nitrogen-decorated oxygen vacancy close to the a-Al₂O₃/bixbyite-In₂O₃(001) interface, in the amorphous Al₂O₃, 1.2 Å away from interface 1 by DFT-HSE06 (remark: one site in one model; shallow levels aren't counted) -> energetically favoured defect charge with the Fermi level at the VB edge of bixbyite-type In₂O₃ 3 e, ground-state defect charge q for εF at the conduction-band minimum of In₂O₃ (bixbyite) -1 e